First-principles data

crystal & space group & system & functional & result \\
\hline
Co5Al6 & Immm & - & r2SCAN meta-GGA & bulk elastic modulus 152 GPa \\
MgCo4Zn & F-43m & - & r2SCAN meta-GGA & V/N 12.7 Å3/atom \\
FeCo4Al3 & Im-3m & start: r²SCAN & G₀W₀@r2SCAN & G0W0 quasiparticle lifetime of electrons 2 eV above the Fermi level 8.3 fs; G0W0 electron inelastic mean free path at 2 eV 2.7 nm; τ_h at 2 eV (G₀W₀) 4.0 fs; hole λ_inel (2 eV, G₀W₀) 0.6 nm; G0W0 electron inelastic mean free path at 5 eV 1.3 nm; λ_maj/λ_min for electrons at 2 eV (G0W0) 3.98 \\
Ba3In2O6 & I4/mmm & - & r2SCAN+rVV10 & largest longitudinal-mode acousto-optic figure of merit 2.64 10⁻¹⁵ s³/kg; largest Brillouin scattering figure of merit n⁷p²/ρv 127 10⁻⁹ m² s/kg; pressure coefficient of the mean refractive index -0.79 10⁻³ per GPa; maximum stress-optic constant C 3.33 per TPa \\